DFT results

beta-Si₃N₄, technetium atom occupying a silicon lattice site, charge -2, spin 1/2, about C1 symmetry, nucleus: N with 2 Si at 1.64 Å and 1 Tc at 2.05 Å, 2.05 Å from the atom with the most spin / PBEsol on HSE06 geometries / ¹⁴N Fermi contact hyperfine constant 0.06 MHz / ¹⁴N anisotropic hyperfine constant b (A∥ = a + 2b) 2.57 MHz / net spin within the atom's Voronoi cell 0.059 electrons
InGaZnO₄ [P2/m, no. 10], complex formed by a nitrogen atom occupying an oxygen lattice site and a nitrogen atom occupying an oxygen lattice site, Ga and Zn ordered in rows, charge +1, spin 1/2, on the O site with 2 Ga and 2 Zn at a mean 1.99 Å and the O site with 2 Ga and 2 Zn at a mean 1.99 Å, about C2h symmetry, nucleus: Ga with 5 O at 1.88 to 2.16 Å, 3.55 Å from the atom with the most spin, mean of 4 alike / r2SCAN on HSE06 geometries / net spin within the atom's Voronoi cell 0.000 electrons
gas-phase dissociative electron attachment e⁻ + MnCp(CO)(OH2) → MnCp(OH2)⁻ (as loosely held pieces) + CO / r2SCAN-D4//ωB97X-D3(BJ) (remark: not checked against measurements; a ground state's spin is unsure) / thermochemical reaction threshold ΔE(0 K) 0.66 eV
pre-reaction complex of the gas-phase ligand exchange TaH₂Cl₃ + AlH₃ → TaH₃Cl₂ + AlH₂Cl, in the singlet electronic state / ωB97M-V//ωB97X-D3(BJ) (remark: not checked against measurements) / ΔH_298 with respect to the isolated reactants -137.0 kJ mol⁻¹
4H-SiC [P63mc], interstitial Pt, 4H polytype, charge -1, spin 1/2, about C1 symmetry, nucleus: Si with 4 C at 1.87 to 1.90 Å and 1 Si at 2.54 Å, 2.54 Å from the atom with the most spin / r2SCAN on HSE06 geometries / net spin within the atom's Voronoi cell 0.042 electrons
monoclinic HfO2 [P21/c], Ba on Hf's site next to C on O's site, in its lowest form at each charge / DD-r2SCAN (remark: not checked against measurements) / lowest eigenvalue of the elastic dipole tensor in charge state +2, with the Fermi level at the VBM (positive for lattice expansion) 14.6 eV / middle of the three eigenvalues of the elastic dipole P, charge state q = +2, Fermi level pinned at the VBM, P > 0 for expansion 24.2 eV / highest elastic dipole principal value for the defect with charge +2, Fermi level at the top of the valence band (expansion positive) 35.5 eV
zinc-blende GaAs [F-43m], interstitial Pt, neutral, 1e20 defects/cm³, 300 K, relaxation-time approximation / HSE06 (partly with r2SCAN force constants) + T-matrix and Boltzmann transport (remark: the same calculation in r2SCAN missed its lab check; rough, as an atom is too loosely held to be harmonic) / frequency up to which the spectral thermal conductivity integrates to 50% of κ_lat 2.0 THz / phonon mean free path (MFP) at which cumulative κ reaches 50% of the total 63 nm
decomposition Al(C₂H₅)₃* → Al(C₂H₅)₂* + C₂H₅* at 1.2 iPr-dad nm⁻² precoverage on Al/Ni-terminated NiAl(110), 1.64 nm² cell, iPr-dad: 1,4-diisopropyl-1,4-diazabutadiene / optB88-vdW//rev-vdW-DF2 (remark: the same calculation in rev-vdW-DF2 missed its lab check on clean surfaces' barriers; no saddle, and the path may rise further) / maximum energy along the proposed reaction path, relative to the adsorbed reactant 0.11 eV / maximum energy along the proposed reaction path, relative to the gas-phase reactant -1.23 eV
decomposition of surface-bound CH₃C(CH₂)CH₃ to surface-bound CH₃C(CH)CH₃ and hydrogen adatom on Ni(111) / RPBE//rev-vdW-DF2 (remark: the reactant is unbound in this method, so this means little) / activation energy (Ea) relative to the adsorbed reactant state 0.65 eV
HfAl₂O₅ in non-crystalline form, one H2 molecule, lowest-energy solute site in one amorphous cell, centred 2.3 Å from the nearest atom of the solute-free host, minimum solute–host separation r(H–O) = 2.27 Å / r2SCAN+rVV10 (remark: not checked against measurements; a learned potential made the glass; for the intact gas, which may also react with the glass) / E(host + dissolved gas) − E(host) − E(free gas) 0.24 eV / zero-point energy correction to the solution energy 0.18 eV
reaction Ru(tmm)(CO)3* → Ru(CO)3* + tmm* on Ru(0001) precovered with 7.5 CO per nm², 1.59 nm² cell, tmm: trimethylenemethane / r2SCAN+rVV10//rev-vdW-DF2 (remark: the same calculation in rev-vdW-DF2 missed its lab check on clean surfaces' barriers; a lower path may have been missed; only an estimate, as no saddle converged) / activation energy (Ea) relative to the adsorbed reactant state 1.00 eV / Ea,app (from the gas-phase reactant) -2.21 eV
amorphous oxide of Ga and Zn in the atomic ratio 1:2, O atom (bonded to 1 Ga and 3 Zn; 2.89 Å from the defect) at an O vacancy holding two H (charge +2; as one H on metal and a hydroxyl; the missing O was bonded to 4 Zn; nearest metals Zn at 1.8 Å, Zn at 1.9 Å, Zn at 2.1 Å, Zn at 2.4 Å and Zn at 3.4 Å) / DFT-r2SCAN (remark: not checked against measurements; a learned potential made the glass; without the cell's charged background, about 0.2 eV higher per unit of positive charge; with the core hole its sign may differ) / initial-state contribution to the O 1s binding energy shift from the average over O atoms in the defect-free film 0.20 eV / O 1s binding energy shift in the initial-state approximation, relative to the same atom without the defect -0.25 eV
Ir(CH₂CHCH₂)(CO)₃_ads → Ir(CO)₃_ads + CH₂CHCH₂_ads on the Ir(211) slab (areal density of preadsorbed CH₂CHCH₂ = 2.2 nm⁻²), supercell area of 1.82 nm² / harmonic transition-state theory on RPBE//rev-vdW-DF2 (remark: it may split as it lands; only an estimate, as no saddle converged; may be too fast, as any rise to the separated fragments isn't counted) / decadic logarithm of the forward rate coefficient in s⁻¹ at 200 °C 7.3 / decadic logarithm of the forward rate coefficient in s⁻¹ at 300 °C 8.3 / decadic logarithm of the forward rate coefficient in s⁻¹ at 400 °C 9.0
Y,Gd-codoped polar orthorhombic (Pca2_1) ZrO₂ with Y on 3.12% and Gd on 3.12% of the cation sites and compensating vacancies on 1.56% of the O sites, stress-free, one Zr₃₀YGdO₆₃ SQS, monodomain, 1 = long axis, 3 = polarization direction with fluorite as the nonpolar reference / DFT-HSE06 (remark: not checked against measurements) / piezoelectric coefficient d33 -1.5 pm/V / piezoelectric coefficient d31 -3.5 pm/V / piezoelectric coefficient d32 -2.7 pm/V / piezoelectric coefficient d15 -3.8 pm/V / piezoelectric coefficient d24 7.3 pm/V / effective piezoelectric coefficient d33,f of a clamped film along c -3.32 pm/V
interstitial O near the interface of amorphous HfO2 on amorphous SiO2, 6.0 Å into the amorphous HfO2 from interface 1, bonded to 2 O at charge +2, bonded to 3 Hf at charge -2 / TASK (remark: one site in one model; includes a wider rearrangement of the stack; the defect moves or rebonds away from this site; not converged with the cell's size; its depth differs with its charge; the same calculation in HSE06 missed its lab check) / effective U for charge state 0 0.24 eV / effective U for charge state -1 -0.51 eV
clean palladium (111) surface, ordered monolayer of the carboxylic acid C5H10O2 (R-COOH → RCOO* + ½ H2, R = butyl), 1-molecule cell, 3.81 molecules/nm² / optB88-vdW on rev-vdW-DF2 geometries (remark: not checked against measurements; r2SCAN+rVV10's magnetism here may be an artefact) / grafting energy per molecule from the vapour onto the ungrafted surface (favourable when negative) -0.85 eV
amorphous HfO₂ on an amorphous InGaZnO₄ substrate, Hf atom (bonded to 6 O at 2.03 to 2.22 Å; bonded to the added O; 0.6 Å into the amorphous HfO2 from the interface) at interstitial O (charge -2; 1.1 Å into the amorphous InGaZnO4 from the interface) in a stack / HSE06 ΔSCF (remark: atoms' shifts narrowly missed their lab check; one small model of the interface; includes a wider rearrangement of the stack; atoms move off their sites; the frozen core made Hf's shifts 21% too large in test molecules) / hafnium 4f binding energy minus its average over the interior of the amorphous HfO₂ lacking the defect -0.49 eV
bare InP(110), gain peak (mostly the C-H stretch of CH3 bonded to N) in the infrared difference spectrum (after less before, reacting groups only, field normal to the surface, 20 cm-1 line width) of the step SiMe3(NMe2) → SiMe3* + NMe2*, 1.5 nm² cell / r2SCAN+rVV10 (remark: the product may have lower forms) / ω_harm 2900 cm-1
amorphous In-Ga oxide (In:Ga = 1:2), O atom (bonded to 1 In and 2 Ga; 2.73 Å from the defect) at interstitial H (charge -1; as H on metal; nearest metals Ga at 1.6 Å, In at 2.1 Å, Ga at 2.8 Å, Ga at 2.8 Å and Ga at 2.8 Å) / DFT-r2SCAN (remark: not checked against measurements; a learned potential made the glass; usually not the lowest form at this charge; without the cell's charged background, about 0.2 eV higher per unit of positive charge; with the core hole its sign may differ) / initial-state contribution to the O 1s binding energy shift from the average over O atoms in the defect-free film 0.37 eV / O 1s binding energy shift in the initial-state approximation, relative to the same atom without the defect 0.03 eV
amorphous SiO₂ with 1.4 free OH groups per nm², one impact of a neutral 50 eV Ar atom, incident 75° off normal, on a line 1.09 Å from O 0.7 Å below the top and 0.87 Å from Si 1.7 Å below the top, slab at 0 K / r2SCAN molecular dynamics (remark: the total energy wasn't well conserved; one trajectory, not a mean; a learned potential made the glass) / max. recoil KE of any O slab atom 4.05 eV / max. recoil KE of any Si slab atom 8.13 eV / max. recoil KE of any H slab atom 0.27 eV
HfB₂ [P6/mmm, no. 191], Nb dissolved, Δμi ≤ 0 and vacancy E_f ≥ 0 as the only bounds on the rich limits, no limits from other compounds / optB86b-vdW on r2SCAN geometries (remark: not checked against measurements; may not be converged with the cell's size; this route is in doubt) / activation energy for interstitial diffusion at equilibrium under Hf-rich conditions, referenced to the most stable site 14.89 eV / activation energy for interstitial diffusion at equilibrium under B-rich conditions, referenced to the most stable site 18.01 eV
Pt₂Si [I4/mmm, no. 139], unsupported nanowire of diameter 0.63 nm with its axis along [100], made, 8 atoms per unit cell, composition Pt₅Si₃ / DFT-r2SCAN (remark: partly reconstructed from the ideal cut) / average bond length change upon relaxation from the ideal cut -2.4 % / maximum transverse internuclear separation d_max in the wire 4.9 Å
aqueous cleavage of the Si-Si bond of SiH-Si at a corner of a ten-atom cage cut from silicon and capped with H, as on a (111) face (a cluster model of silicon) by acid hydrolysis with H3O⁺, 3 extra explicit H2O, [etchant] = 1 M, direct route, no adduct / ωB97M-V/C-PCM//B3LYP-D4 (remark: this method missed its lab check; probably too high, as the hydronium must stay beside the bond) / free energy of the pre-reaction complex with respect to the isolated reactants at 25 °C 43.6 kJ mol⁻¹ / relative free energy of the transition state with respect to the separated reactants, Si-O forms, Si-Si breaks and H transfers, 25 °C 204.3 kJ mol⁻¹ / product-complex free energy at 25 °C, referenced to the free reactants 14.7 kJ mol⁻¹
reaction Ta((CH3)3CN)(N(CH3)2)2(NH)* + H* → Ta((CH3)3CN)(N(CH3)2)(NH)* + HN(CH3)2* on N-terminated ε-TaN(10-11) / harmonic transition-state theory on optB88-vdW//rev-vdW-DF2 (remark: the same calculation in rev-vdW-DF2 missed its lab check on barriers) / lg(kf/s⁻¹) at 200 °C, site-normalised, unit coverages -9.4 / lg(kf/s⁻¹) at 300 °C, site-normalised, unit coverages -5.5 / lg(kf/s⁻¹) at 400 °C, site-normalised, unit coverages -2.8 / lg(k_rev/s⁻¹) at 300 °C, site-normalised, unit coverages -9.2